Computed values

BaRuOsO6 in P2/m by DFT-r2SCAN => average volume per atom 15.1 Å³ per atom